MgSeO3·6H2O (R3): theory against experiment

### Formation energy
| source | value | notes |
|---|---|---|
| r2SCAN+rVV10 | -1.248 eV/atom | calculated |
| lab | -2707.2 kJ/mol for MgSeO3(H2O)6, or -1.2199 eV/atom | formation enthalpy, single crystal, 298.15 K, solution calorimetry |
| lab | -2704.4 kJ/mol for MgSeO3(H2O)6, or -1.2187 eV/atom | formation enthalpy, 298 K |

### Density
| source | value | notes |
|---|---|---|
| r2SCAN+rVV10 | 2.18 g/cm³ | calculated |
| lab | 2.09 g/cm³ | - |